First-principles data

Compound	Space group	Case	Method	Remark	Specific surface energy [J/m²]
dolomite CaMg(CO3)2	-	(10-17) slab	DFT (r2SCAN)	-	0.73
Fe3CoGa	R-3m, rhombohedral	(11-23) slab	DFT (r2SCAN)	-	2.30
TlSeS	C2, monoclinic	(201) slab	r²SCAN+rVV10	-	0.28
MnGaB	Cmmm, orthorhombic	(010) slab	DFT (r2SCAN)	-	1.04
Zr4Zn2O	C2/m, monoclinic	(31-1) slab	DFT (r2SCAN)	-	1.64
K3Sb	P6_3/mmc, hexagonal	(10-10) slab	DFT (r2SCAN)	may be polar	0.39
Ti2TaSi2	P4/mbm, tetragonal	(221) slab	DFT (r2SCAN)	-	2.44
Cr5Ga	P-3m1, trigonal	(20-21) slab	DFT (r2SCAN)	-	2.29
Ru3Si	P4/mmm, tetragonal	(110) slab	DFT (r2SCAN)	-	2.49
LaBO3	Pnma	(211) surface	DFT (r2SCAN)	-	0.88
Sr6BiAl(BO3)6	R-3, rhombohedral	(4-3-11) slab	DFT (r2SCAN)	-	1.06
Ti4Ni2As3	Amm2	(131) surface, no spin	DFT (r2SCAN)	-	1.51
ferroelectric LiTaO3	-	(11-20) slab	DFT (r2SCAN)	perhaps lowered by a distortion	1.44
Ca3Ni7B2	R-3m, rhombohedral	(01-15) slab, ISPIN = 1	DFT (r2SCAN)	perhaps lowered by a distortion	1.45
Be2(BO3)F	R-3c	(0001) surface	DFT (r2SCAN)	-	0.70
Na2Te2O7	Imma, orthorhombic	(001) slab	DFT (r2SCAN)	may be polar	1.12